Calculated properties

* cubic Y2O3, Al–O complex (Al_Y–O_i), charge +1, spin 1/2, on the Y site with 6 O at a mean 2.28 Å, about C1 symmetry, nucleus: Y with 6 O at 2.22 to 2.36 Å, 2.32 Å from the atom with the most spin: PBEsol on HSE06 geometries (remark: this charge is never the stable one; the isotropic part lacks core polarization) ⁸⁹Y isotropic hyperfine coupling constant 4.15 MHz, axial component b of the ⁸⁹Y hyperfine tensor (where A∥ = a + 2b) 0.08 MHz